{"compound": "TaTi4Pt3", "space_group": "Cmmm", "method": "vdW-DF3-opt2", "remark": "doubtful: it includes the strain energy of another functional's geometry", "energy relative to the composition-weighted average of Ta5Pt3 and Ti5Pt3 in their Cmmm forms [meV per atom]": 1.220}